Relaxed structures from a DFT study of the reaction SiH3* → SiH2* + H* (decomposition of an adsorbed fragment; the group's H moves to a surface Si atom that is three or more bonds from its site, and its Si atom bonds to a surface Si atom that is two bonds from its site) at the two atoms of one dimer (Si-SiH3 and Si-H) on otherwise clean Si(001)-2×1, strained by −1.5% in its plane

They can include metastable forms and reference structures, such as a clean host or a free molecule. Learned potentials proposed many of the starting structures, and made any amorphous part.

A slab (H36Si113), relaxed in r2SCAN+rVV10 with the first 64 atoms held:
149
Lattice="15.1441 0 0 0 15.1441 0 0 0 25" pbc="T T F"
H 1.893 0.771 6
H 5.679 0.771 6
H 9.465 0.771 6
H 13.251 0.771 6
H 1.893 3.015 6
H 5.679 3.015 6
H 9.465 3.015 6
H 13.251 3.015 6
H 1.893 4.557 6
H 5.679 4.557 6
H 9.465 4.557 6
H 13.251 4.557 6
H 1.893 6.801 6
H 5.679 6.801 6
H 9.465 6.801 6
H 13.251 6.801 6
H 1.893 8.343 6
H 5.679 8.343 6
H 9.465 8.343 6
H 13.251 8.343 6
H 1.893 10.587 6
H 5.679 10.587 6
H 9.465 10.587 6
H 13.251 10.587 6
H 1.893 12.129 6
H 5.679 12.129 6
H 9.465 12.129 6
H 13.251 12.129 6
H 1.893 14.373 6
H 5.679 14.373 6
H 9.465 14.373 6
H 13.251 14.373 6
Si 1.893 1.893 6.98
Si 5.679 1.893 6.98
Si 9.465 1.893 6.98
Si 13.251 1.893 6.98
Si 1.893 5.679 6.98
Si 5.679 5.679 6.98
Si 9.465 5.679 6.98
Si 13.251 5.679 6.98
Si 1.893 9.465 6.98
Si 5.679 9.465 6.98
Si 9.465 9.465 6.98
Si 13.251 9.465 6.98
Si 1.893 13.251 6.98
Si 5.679 13.251 6.98
Si 9.465 13.251 6.98
Si 13.251 13.251 6.98
Si 0 1.893 8.354
Si 3.786 1.893 8.354
Si 7.572 1.893 8.354
Si 11.358 1.893 8.354
Si 0 5.679 8.354
Si 3.786 5.679 8.354
Si 7.572 5.679 8.354
Si 11.358 5.679 8.354
Si 0 9.465 8.354
Si 3.786 9.465 8.354
Si 7.572 9.465 8.354
Si 11.358 9.465 8.354
Si 0 13.251 8.354
Si 3.786 13.251 8.354
Si 7.572 13.251 8.354
Si 11.358 13.251 8.354
Si 3.804 0 9.728
Si 7.508 0 9.727
Si 11.372 0 9.728
Si 15.08 0 9.726
Si 3.844 3.784 9.723
Si 7.556 3.785 9.726
Si 11.416 3.786 9.73
Si 15.122 3.786 9.727
Si 3.802 7.572 9.725
Si 7.513 7.572 9.72
Si 11.388 7.572 9.719
Si 15.082 7.572 9.726
Si 3.845 11.36 9.723
Si 7.557 11.359 9.727
Si 11.417 11.358 9.73
Si 15.123 11.358 9.727
Si 1.865 0 11.004
Si 9.433 -0.001 11.008
Si 1.917 3.786 11.003
Si 9.488 3.789 11.014
Si 1.866 7.572 11.004
Si 9.448 7.572 10.983
Si 1.918 11.358 11.002
Si 9.489 11.355 11.014
Si 5.652 0 11.199
Si 13.221 0 11.194
Si 5.705 3.777 11.185
Si 13.277 3.789 11.198
Si 5.654 7.572 11.185
Si 13.228 7.572 11.199
Si 5.705 11.366 11.185
Si 13.277 11.354 11.198
Si 1.893 1.894 12.348
Si 1.893 5.678 12.348
Si 9.504 5.693 12.332
Si 1.893 9.466 12.348
Si 9.504 9.451 12.332
Si 1.894 13.25 12.347
Si 9.466 1.892 12.356
Si 9.467 13.251 12.359
Si 5.682 1.894 12.62
Si 13.252 1.892 12.613
Si 5.665 5.673 12.593
Si 13.243 5.678 12.621
Si 5.665 9.47 12.594
Si 13.243 9.465 12.622
Si 5.683 13.251 12.619
Si 13.253 13.251 12.613
Si 7.675 5.718 13.825
Si 7.675 9.426 13.824
Si 0.097 1.78 13.892
Si 7.67 1.773 13.906
Si 3.688 2.007 13.892
Si 11.265 1.996 13.896
Si 3.689 5.565 13.89
Si 11.244 5.622 13.889
Si 0.095 5.788 13.888
Si 0.095 9.352 13.889
Si 11.243 9.521 13.889
Si 3.689 9.581 13.89
Si 3.69 13.141 13.89
Si 11.267 13.147 13.899
Si 0.099 13.36 13.89
Si 7.67 13.373 13.907
Si 2.797 0.001 14.632
Si 10.369 -0.001 14.645
Si 0.99 3.785 14.629
Si 8.608 3.755 14.637
Si 2.806 7.573 14.63
Si 0.991 11.354 14.631
Si 8.606 11.39 14.636
Si 8.316 7.572 15.116
Si 10.717 7.572 15.089
Si 8.152 0.001 15.407
Si 3.205 3.787 15.391
Si 10.814 3.803 15.36
Si 0.59 7.57 15.381
Si 10.812 11.339 15.36
Si 3.205 11.361 15.389
Si 0.58 15.142 15.388
H 11.241 7.572 16.487
H 5.708 7.584 16.831
Si 7.164 7.571 17.148
H 7.474 6.349 17.933
H 7.494 8.778 17.948

A slab (H36Si113), relaxed in r2SCAN+rVV10 with the first 64 atoms held:
149
Lattice="15.1441 0 0 0 15.1441 0 0 0 25" pbc="T T F"
H 1.893 0.771 6
H 5.679 0.771 6
H 9.465 0.771 6
H 13.251 0.771 6
H 1.893 3.015 6
H 5.679 3.015 6
H 9.465 3.015 6
H 13.251 3.015 6
H 1.893 4.557 6
H 5.679 4.557 6
H 9.465 4.557 6
H 13.251 4.557 6
H 1.893 6.801 6
H 5.679 6.801 6
H 9.465 6.801 6
H 13.251 6.801 6
H 1.893 8.343 6
H 5.679 8.343 6
H 9.465 8.343 6
H 13.251 8.343 6
H 1.893 10.587 6
H 5.679 10.587 6
H 9.465 10.587 6
H 13.251 10.587 6
H 1.893 12.129 6
H 5.679 12.129 6
H 9.465 12.129 6
H 13.251 12.129 6
H 1.893 14.373 6
H 5.679 14.373 6
H 9.465 14.373 6
H 13.251 14.373 6
Si 1.893 1.893 6.98
Si 5.679 1.893 6.98
Si 9.465 1.893 6.98
Si 13.251 1.893 6.98
Si 1.893 5.679 6.98
Si 5.679 5.679 6.98
Si 9.465 5.679 6.98
Si 13.251 5.679 6.98
Si 1.893 9.465 6.98
Si 5.679 9.465 6.98
Si 9.465 9.465 6.98
Si 13.251 9.465 6.98
Si 1.893 13.251 6.98
Si 5.679 13.251 6.98
Si 9.465 13.251 6.98
Si 13.251 13.251 6.98
Si 0 1.893 8.354
Si 3.786 1.893 8.354
Si 7.572 1.893 8.354
Si 11.358 1.893 8.354
Si 0 5.679 8.354
Si 3.786 5.679 8.354
Si 7.572 5.679 8.354
Si 11.358 5.679 8.354
Si 0 9.465 8.354
Si 3.786 9.465 8.354
Si 7.572 9.465 8.354
Si 11.358 9.465 8.354
Si 0 13.251 8.354
Si 3.786 13.251 8.354
Si 7.572 13.251 8.354
Si 11.358 13.251 8.354
Si 3.849 0 9.725
Si 7.558 0 9.727
Si 11.423 0 9.726
Si 15.125 0 9.728
Si 3.808 3.786 9.726
Si 7.516 3.787 9.731
Si 11.374 3.784 9.726
Si 15.085 3.784 9.723
Si 3.847 7.572 9.726
Si 7.542 7.572 9.719
Si 11.416 7.572 9.721
Si 15.127 7.572 9.726
Si 3.808 11.358 9.726
Si 7.516 11.358 9.731
Si 11.375 11.36 9.726
Si 15.086 11.36 9.723
Si 1.92 0 11.003
Si 9.497 -0.001 11.006
Si 1.869 3.786 11.001
Si 9.444 3.789 11.017
Si 1.919 7.572 11.005
Si 9.482 7.571 10.984
Si 1.869 11.358 11.001
Si 9.445 11.353 11.016
Si 5.708 0 11.192
Si 13.279 0.001 11.2
Si 5.653 3.79 11.197
Si 13.225 3.778 11.186
Si 5.702 7.573 11.198
Si 13.275 7.572 11.188
Si 5.654 11.355 11.197
Si 13.225 11.367 11.185
Si 1.893 1.894 12.347
Si 1.895 5.677 12.349
Si 9.43 5.694 12.336
Si 9.431 9.449 12.335
Si 1.895 9.466 12.349
Si 1.894 13.251 12.348
Si 9.466 1.889 12.358
Si 9.467 13.252 12.357
Si 5.675 1.892 12.61
Si 13.247 1.894 12.621
Si 5.686 5.679 12.62
Si 13.263 5.672 12.596
Si 5.686 9.466 12.62
Si 13.262 9.473 12.595
Si 5.677 13.253 12.611
Si 13.248 13.251 12.621
Si 11.256 5.714 13.838
Si 11.256 9.433 13.837
Si 3.688 1.785 13.892
Si 11.26 1.772 13.91
Si 0.098 2.005 13.891
Si 7.661 1.997 13.894
Si 0.097 5.557 13.889
Si 7.685 5.626 13.884
Si 3.692 5.792 13.892
Si 3.692 9.358 13.89
Si 7.686 9.521 13.884
Si 0.096 9.584 13.888
Si 0.098 13.136 13.892
Si 7.664 13.147 13.892
Si 3.689 13.366 13.892
Si 11.26 13.376 13.909
Si 0.99 -0.001 14.632
Si 8.562 0.001 14.642
Si 2.794 3.79 14.631
Si 10.314 3.751 14.639
Si 0.977 7.571 14.619
Si 2.795 11.361 14.63
Si 10.316 11.396 14.639
Si 8.196 7.574 15.099
Si 10.592 7.574 15.107
Si 3.205 0.003 15.392
Si 10.777 0.001 15.413
Si 0.579 3.783 15.395
Si 8.107 3.804 15.358
Si 3.185 7.576 15.38
Si 8.11 11.342 15.359
Si 0.58 11.359 15.395
H 11.189 7.574 16.473
H 5.935 7.6 17.309
Si 7.421 7.58 17.308
H 7.897 6.365 18.016
H 7.929 8.785 18.012

A slab (H36Si113), relaxed in r2SCAN+rVV10 with the first 64 atoms held:
149
Lattice="15.1441 0 0 0 15.1441 0 0 0 25" pbc="T T F"
H 1.893 0.771 6
H 5.679 0.771 6
H 9.465 0.771 6
H 13.251 0.771 6
H 1.893 3.015 6
H 5.679 3.015 6
H 9.465 3.015 6
H 13.251 3.015 6
H 1.893 4.557 6
H 5.679 4.557 6
H 9.465 4.557 6
H 13.251 4.557 6
H 1.893 6.801 6
H 5.679 6.801 6
H 9.465 6.801 6
H 13.251 6.801 6
H 1.893 8.343 6
H 5.679 8.343 6
H 9.465 8.343 6
H 13.251 8.343 6
H 1.893 10.587 6
H 5.679 10.587 6
H 9.465 10.587 6
H 13.251 10.587 6
H 1.893 12.129 6
H 5.679 12.129 6
H 9.465 12.129 6
H 13.251 12.129 6
H 1.893 14.373 6
H 5.679 14.373 6
H 9.465 14.373 6
H 13.251 14.373 6
Si 1.893 1.893 6.98
Si 5.679 1.893 6.98
Si 9.465 1.893 6.98
Si 13.251 1.893 6.98
Si 1.893 5.679 6.98
Si 5.679 5.679 6.98
Si 9.465 5.679 6.98
Si 13.251 5.679 6.98
Si 1.893 9.465 6.98
Si 5.679 9.465 6.98
Si 9.465 9.465 6.98
Si 13.251 9.465 6.98
Si 1.893 13.251 6.98
Si 5.679 13.251 6.98
Si 9.465 13.251 6.98
Si 13.251 13.251 6.98
Si 0 1.893 8.354
Si 3.786 1.893 8.354
Si 7.572 1.893 8.354
Si 11.358 1.893 8.354
Si 0 5.679 8.354
Si 3.786 5.679 8.354
Si 7.572 5.679 8.354
Si 11.358 5.679 8.354
Si 0 9.465 8.354
Si 3.786 9.465 8.354
Si 7.572 9.465 8.354
Si 11.358 9.465 8.354
Si 0 13.251 8.354
Si 3.786 13.251 8.354
Si 7.572 13.251 8.354
Si 11.358 13.251 8.354
Si 3.805 0 9.728
Si 7.508 0 9.726
Si 11.372 0 9.728
Si 15.08 0 9.725
Si 3.845 3.784 9.723
Si 7.556 3.785 9.726
Si 11.417 3.786 9.729
Si 15.123 3.786 9.726
Si 3.802 7.572 9.725
Si 7.513 7.572 9.72
Si 11.388 7.572 9.719
Si 15.081 7.572 9.726
Si 3.846 11.36 9.723
Si 7.557 11.359 9.726
Si 11.417 11.358 9.729
Si 15.123 11.358 9.726
Si 1.865 0.001 11.002
Si 9.433 -0.001 11.007
Si 1.918 3.786 11.001
Si 9.488 3.788 11.013
Si 1.866 7.573 11.004
Si 9.448 7.572 10.983
Si 1.919 11.359 11
Si 9.489 11.357 11.013
Si 5.652 0 11.198
Si 13.221 0 11.195
Si 5.705 3.777 11.185
Si 13.278 3.789 11.198
Si 5.654 7.572 11.184
Si 13.228 7.572 11.199
Si 5.705 11.367 11.185
Si 13.277 11.354 11.198
Si 1.893 1.894 12.347
Si 1.893 5.678 12.348
Si 9.505 5.692 12.333
Si 1.894 9.468 12.348
Si 9.506 9.453 12.332
Si 1.894 13.251 12.347
Si 9.466 1.892 12.357
Si 9.466 13.252 12.359
Si 5.682 1.893 12.62
Si 13.253 1.892 12.614
Si 5.666 5.674 12.593
Si 13.244 5.678 12.622
Si 5.666 9.471 12.593
Si 13.244 9.465 12.622
Si 5.683 13.251 12.619
Si 13.253 13.251 12.614
Si 7.676 5.719 13.826
Si 7.677 9.426 13.824
Si 0.098 1.78 13.893
Si 7.67 1.771 13.907
Si 3.689 2.006 13.89
Si 11.266 1.999 13.897
Si 3.69 5.563 13.89
Si 11.244 5.621 13.89
Si 0.096 5.788 13.889
Si 0.097 9.352 13.889
Si 11.245 9.523 13.889
Si 3.69 9.583 13.89
Si 3.69 13.138 13.891
Si 11.267 13.145 13.899
Si 0.098 13.361 13.891
Si 7.669 13.372 13.909
Si 2.794 0 14.627
Si 10.371 0 14.643
Si 0.989 3.786 14.634
Si 8.609 3.755 14.634
Si 2.807 7.573 14.629
Si 0.991 11.355 14.631
Si 8.61 11.389 14.636
Si 8.319 7.572 15.115
Si 10.72 7.572 15.086
Si 8.155 0 15.408
Si 3.206 3.785 15.391
Si 10.813 3.804 15.366
Si 0.593 7.571 15.382
Si 10.815 11.339 15.367
Si 3.208 11.36 15.394
Si 0.582 15.142 15.39
H 11.241 7.573 16.485
H 5.743 7.581 16.892
Si 7.206 7.576 17.168
H 7.553 8.791 17.949
H 7.545 6.363 17.953

A slab (H36Si113), relaxed in r2SCAN+rVV10 with the first 64 atoms held:
149
Lattice="15.1441 0 0 0 15.1441 0 0 0 25" pbc="T T F"
H 1.893 0.771 6
H 5.679 0.771 6
H 9.465 0.771 6
H 13.251 0.771 6
H 1.893 3.015 6
H 5.679 3.015 6
H 9.465 3.015 6
H 13.251 3.015 6
H 1.893 4.557 6
H 5.679 4.557 6
H 9.465 4.557 6
H 13.251 4.557 6
H 1.893 6.801 6
H 5.679 6.801 6
H 9.465 6.801 6
H 13.251 6.801 6
H 1.893 8.343 6
H 5.679 8.343 6
H 9.465 8.343 6
H 13.251 8.343 6
H 1.893 10.587 6
H 5.679 10.587 6
H 9.465 10.587 6
H 13.251 10.587 6
H 1.893 12.129 6
H 5.679 12.129 6
H 9.465 12.129 6
H 13.251 12.129 6
H 1.893 14.373 6
H 5.679 14.373 6
H 9.465 14.373 6
H 13.251 14.373 6
Si 1.893 1.893 6.98
Si 5.679 1.893 6.98
Si 9.465 1.893 6.98
Si 13.251 1.893 6.98
Si 1.893 5.679 6.98
Si 5.679 5.679 6.98
Si 9.465 5.679 6.98
Si 13.251 5.679 6.98
Si 1.893 9.465 6.98
Si 5.679 9.465 6.98
Si 9.465 9.465 6.98
Si 13.251 9.465 6.98
Si 1.893 13.251 6.98
Si 5.679 13.251 6.98
Si 9.465 13.251 6.98
Si 13.251 13.251 6.98
Si 0 1.893 8.354
Si 3.786 1.893 8.354
Si 7.572 1.893 8.354
Si 11.358 1.893 8.354
Si 0 5.679 8.354
Si 3.786 5.679 8.354
Si 7.572 5.679 8.354
Si 11.358 5.679 8.354
Si 0 9.465 8.354
Si 3.786 9.465 8.354
Si 7.572 9.465 8.354
Si 11.358 9.465 8.354
Si 0 13.251 8.354
Si 3.786 13.251 8.354
Si 7.572 13.251 8.354
Si 11.358 13.251 8.354
Si 3.817 0.006 9.735
Si 11.366 0.005 9.749
Si 15.084 0.005 9.723
Si 3.832 3.78 9.712
Si 7.542 3.784 9.712
Si 11.423 3.77 9.719
Si 15.117 3.783 9.731
Si 3.809 7.577 9.718
Si 7.528 7.579 9.724
Si 11.408 7.588 9.705
Si 15.103 7.57 9.714
Si 3.834 11.355 9.723
Si 7.535 11.356 9.724
Si 11.383 11.351 9.743
Si 15.107 11.359 9.725
Si 7.544 15.14 9.756
Si 1.87 0.005 11
Si 9.481 3.743 10.966
Si 1.916 3.786 11.002
Si 1.879 7.566 11.002
Si 9.483 7.587 10.972
Si 9.445 11.322 11.04
Si 1.902 11.358 10.997
Si 9.457 0.02 11.1
Si 5.674 0.024 11.21
Si 13.231 0.032 11.195
Si 5.684 3.776 11.16
Si 13.272 3.78 11.203
Si 5.656 7.581 11.174
Si 13.254 7.554 11.168
Si 5.69 11.349 11.193
Si 13.253 11.361 11.196
Si 9.607 5.665 12.208
Si 1.882 9.465 12.338
Si 1.886 13.252 12.338
Si 1.884 1.894 12.351
Si 9.456 1.94 12.445
Si 1.921 5.676 12.354
Si 9.392 9.427 12.399
Si 9.453 13.204 12.399
Si 5.679 5.672 12.544
Si 5.688 1.925 12.64
Si 13.262 5.681 12.604
Si 13.276 9.444 12.577
Si 5.66 9.454 12.623
Si 5.638 13.255 12.593
Si 13.273 13.271 12.594
Si 13.206 1.905 12.654
Si 7.779 5.673 13.561
Si 11.267 5.566 13.845
Si 11.278 9.367 13.825
Si 0.081 1.783 13.889
Si 3.684 2.02 13.891
Si 3.73 5.564 13.893
Si 0.109 5.783 13.874
Si 0.096 9.336 13.892
Si 3.668 9.58 13.88
Si 3.668 13.14 13.886
Si 7.608 13.241 13.881
Si 0.1 13.372 13.889
Si 11.315 13.388 13.912
Si 11.22 2.019 13.962
Si 7.634 2.088 14.011
Si 7.612 9.373 13.968
Si 2.799 0.014 14.627
Si 0.994 3.782 14.625
Si 2.811 7.561 14.623
Si 0.97 11.353 14.623
Si 8.551 0.067 14.693
Si 10.551 11.372 14.674
Si 8.432 4.041 15.127
Si 8.247 7.373 15.097
Si 10.642 7.471 15.067
Si 8.211 11.343 15.112
Si 10.773 0.082 15.265
Si 0.586 0.007 15.386
Si 3.21 3.793 15.394
Si 10.84 3.86 15.418
Si 0.596 7.553 15.383
Si 3.185 11.357 15.385
H 5.949 5.65 16.38
H 11.215 7.521 16.443
Si 7.43 5.667 16.578
H 7.892 11.379 16.566
H 7.704 5.724 18.042

A slab (H36Si113), relaxed in r2SCAN+rVV10 with the first 64 atoms held:
149
Lattice="15.1441 0 0 0 15.1441 0 0 0 25" pbc="T T F"
H 1.893 0.771 6
H 5.679 0.771 6
H 9.465 0.771 6
H 13.251 0.771 6
H 1.893 3.015 6
H 5.679 3.015 6
H 9.465 3.015 6
H 13.251 3.015 6
H 1.893 4.557 6
H 5.679 4.557 6
H 9.465 4.557 6
H 13.251 4.557 6
H 1.893 6.801 6
H 5.679 6.801 6
H 9.465 6.801 6
H 13.251 6.801 6
H 1.893 8.343 6
H 5.679 8.343 6
H 9.465 8.343 6
H 13.251 8.343 6
H 1.893 10.587 6
H 5.679 10.587 6
H 9.465 10.587 6
H 13.251 10.587 6
H 1.893 12.129 6
H 5.679 12.129 6
H 9.465 12.129 6
H 13.251 12.129 6
H 1.893 14.373 6
H 5.679 14.373 6
H 9.465 14.373 6
H 13.251 14.373 6
Si 1.893 1.893 6.98
Si 5.679 1.893 6.98
Si 9.465 1.893 6.98
Si 13.251 1.893 6.98
Si 1.893 5.679 6.98
Si 5.679 5.679 6.98
Si 9.465 5.679 6.98
Si 13.251 5.679 6.98
Si 1.893 9.465 6.98
Si 5.679 9.465 6.98
Si 9.465 9.465 6.98
Si 13.251 9.465 6.98
Si 1.893 13.251 6.98
Si 5.679 13.251 6.98
Si 9.465 13.251 6.98
Si 13.251 13.251 6.98
Si 0 1.893 8.354
Si 3.786 1.893 8.354
Si 7.572 1.893 8.354
Si 11.358 1.893 8.354
Si 0 5.679 8.354
Si 3.786 5.679 8.354
Si 7.572 5.679 8.354
Si 11.358 5.679 8.354
Si 0 9.465 8.354
Si 3.786 9.465 8.354
Si 7.572 9.465 8.354
Si 11.358 9.465 8.354
Si 0 13.251 8.354
Si 3.786 13.251 8.354
Si 7.572 13.251 8.354
Si 11.358 13.251 8.354
Si 3.817 0.005 9.733
Si 11.35 0.005 9.749
Si 15.084 0.005 9.72
Si 3.846 3.778 9.715
Si 7.563 3.779 9.727
Si 11.435 3.772 9.715
Si 15.13 3.785 9.73
Si 3.806 7.577 9.714
Si 7.526 7.581 9.725
Si 11.405 7.588 9.707
Si 15.101 7.571 9.715
Si 11.381 11.35 9.741
Si 3.839 11.356 9.726
Si 7.533 11.356 9.724
Si 15.113 11.358 9.723
Si 7.526 15.142 9.746
Si 1.868 0.005 10.997
Si 9.515 3.73 10.986
Si 1.927 3.786 11.004
Si 1.877 7.566 11.001
Si 9.482 7.592 10.978
Si 9.443 11.327 11.039
Si 1.906 11.36 10.999
Si 9.431 0.025 11.089
Si 5.663 0.022 11.216
Si 13.223 0.031 11.181
Si 5.696 3.762 11.172
Si 13.284 3.786 11.196
Si 5.649 7.58 11.168
Si 13.249 7.558 11.171
Si 5.692 11.357 11.201
Si 13.256 11.355 11.185
Si 9.597 5.666 12.207
Si 1.886 1.893 12.349
Si 1.878 9.464 12.337
Si 1.884 13.255 12.339
Si 1.92 5.678 12.355
Si 9.381 9.438 12.407
Si 9.389 13.216 12.382
Si 9.412 1.924 12.473
Si 5.673 5.672 12.535
Si 13.23 1.905 12.634
Si 13.267 5.682 12.604
Si 5.653 9.451 12.614
Si 13.27 9.451 12.584
Si 5.657 13.259 12.61
Si 13.287 13.27 12.568
Si 5.702 1.913 12.663
Si 7.766 5.657 13.556
Si 11.264 5.607 13.834
Si 11.274 9.387 13.844
Si 11.31 13.333 13.846
Si 0.089 1.784 13.891
Si 3.685 2.011 13.891
Si 3.73 5.563 13.894
Si 0.11 5.789 13.878
Si 0.094 9.337 13.891
Si 3.665 9.577 13.877
Si 3.671 13.145 13.884
Si 7.619 13.34 13.914
Si 0.098 13.375 13.89
Si 7.649 1.946 14.041
Si 11.262 2.077 13.958
Si 7.594 9.364 13.97
Si 2.789 0.01 14.632
Si 0.992 3.786 14.629
Si 2.81 7.559 14.624
Si 0.969 11.356 14.619
Si 10.282 0.109 14.663
Si 10.456 11.376 14.652
Si 8.326 3.986 15.102
Si 8.231 7.359 15.095
Si 10.623 7.489 15.073
Si 8.118 11.368 15.091
Si 0.572 0.007 15.394
Si 8.08 0.016 15.37
Si 3.207 3.788 15.388
Si 10.74 3.891 15.36
Si 0.594 7.558 15.389
Si 3.182 11.359 15.377
H 5.933 5.669 16.414
H 11.2 7.526 16.448
Si 7.418 5.65 16.575
H 7.847 11.381 16.557
H 7.726 5.699 18.033

A slab (H36Si113), relaxed in r2SCAN+rVV10 with the first 64 atoms held:
149
Lattice="15.1441 0 0 0 15.1441 0 0 0 25" pbc="T T F"
H 1.893 0.771 6
H 5.679 0.771 6
H 9.465 0.771 6
H 13.251 0.771 6
H 1.893 3.015 6
H 5.679 3.015 6
H 9.465 3.015 6
H 13.251 3.015 6
H 1.893 4.557 6
H 5.679 4.557 6
H 9.465 4.557 6
H 13.251 4.557 6
H 1.893 6.801 6
H 5.679 6.801 6
H 9.465 6.801 6
H 13.251 6.801 6
H 1.893 8.343 6
H 5.679 8.343 6
H 9.465 8.343 6
H 13.251 8.343 6
H 1.893 10.587 6
H 5.679 10.587 6
H 9.465 10.587 6
H 13.251 10.587 6
H 1.893 12.129 6
H 5.679 12.129 6
H 9.465 12.129 6
H 13.251 12.129 6
H 1.893 14.373 6
H 5.679 14.373 6
H 9.465 14.373 6
H 13.251 14.373 6
Si 1.893 1.893 6.98
Si 5.679 1.893 6.98
Si 9.465 1.893 6.98
Si 13.251 1.893 6.98
Si 1.893 5.679 6.98
Si 5.679 5.679 6.98
Si 9.465 5.679 6.98
Si 13.251 5.679 6.98
Si 1.893 9.465 6.98
Si 5.679 9.465 6.98
Si 9.465 9.465 6.98
Si 13.251 9.465 6.98
Si 1.893 13.251 6.98
Si 5.679 13.251 6.98
Si 9.465 13.251 6.98
Si 13.251 13.251 6.98
Si 0 1.893 8.354
Si 3.786 1.893 8.354
Si 7.572 1.893 8.354
Si 11.358 1.893 8.354
Si 0 5.679 8.354
Si 3.786 5.679 8.354
Si 7.572 5.679 8.354
Si 11.358 5.679 8.354
Si 0 9.465 8.354
Si 3.786 9.465 8.354
Si 7.572 9.465 8.354
Si 11.358 9.465 8.354
Si 0 13.251 8.354
Si 3.786 13.251 8.354
Si 7.572 13.251 8.354
Si 11.358 13.251 8.354
Si 3.814 0.001 9.724
Si 7.52 0.009 9.742
Si 11.368 0.009 9.743
Si 0 3.782 9.72
Si 3.827 3.778 9.715
Si 7.533 3.783 9.715
Si 11.438 3.773 9.707
Si 3.789 7.578 9.72
Si 7.503 7.573 9.72
Si 11.407 7.585 9.709
Si 15.102 7.577 9.717
Si 3.835 11.356 9.734
Si 7.544 11.357 9.742
Si 15.119 11.358 9.735
Si 15.094 15.141 9.719
Si 11.398 11.351 9.75
Si 9.497 3.762 10.946
Si 1.918 3.799 11.023
Si 1.867 7.574 11.017
Si 9.463 7.633 10.951
Si 1.907 11.342 11.02
Si 1.877 15.137 10.995
Si 9.439 0.034 11.062
Si 9.465 11.348 11.056
Si 5.659 -0.001 11.207
Si 5.676 3.771 11.173
Si 13.292 3.781 11.171
Si 5.637 7.59 11.176
Si 13.251 7.593 11.178
Si 5.695 11.344 11.211
Si 13.266 11.344 11.211
Si 13.234 15.122 11.184
Si 9.543 5.691 12.177
Si 1.886 1.883 12.333
Si 1.886 13.252 12.341
Si 9.379 1.972 12.424
Si 1.926 5.686 12.367
Si 9.44 9.44 12.417
Si 1.889 9.46 12.37
Si 9.449 13.263 12.392
Si 5.6 5.679 12.543
Si 5.654 1.895 12.628
Si 13.313 1.882 12.578
Si 13.356 5.681 12.556
Si 5.622 9.451 12.645
Si 13.257 9.456 12.646
Si 5.654 13.246 12.62
Si 13.263 13.244 12.628
Si 7.707 5.678 13.541
Si 11.335 5.735 13.732
Si 0.123 1.771 13.902
Si 11.327 1.846 13.862
Si 3.664 1.998 13.888
Si 3.67 5.652 13.913
Si 0.138 5.823 13.912
Si 0.104 9.316 13.921
Si 3.63 9.496 13.913
Si 11.236 9.488 13.907
Si 3.67 13.128 13.899
Si 11.272 13.121 13.923
Si 0.112 13.35 13.899
Si 7.637 13.343 13.914
Si 7.602 1.868 13.991
Si 7.599 9.347 13.959
Si 0.998 3.8 14.615
Si 10.421 3.814 14.596
Si 0.993 11.328 14.627
Si 2.784 15.135 14.634
Si 10.272 15.077 14.65
Si 8.555 11.345 14.684
Si 8.118 3.942 15.073
Si 8.279 7.35 15.079
Si 10.664 7.525 15.075
Si 3.041 7.57 15.121
Si 3.211 3.804 15.341
Si 8.08 0.008 15.395
Si 0.613 7.567 15.443
Si 3.204 11.331 15.364
Si 10.772 11.313 15.357
Si 0.571 15.131 15.407
H 11.226 7.415 16.452
H 3.718 7.573 16.455
H 6.001 5.674 16.557
Si 7.491 5.689 16.607
H 7.933 5.652 18.028
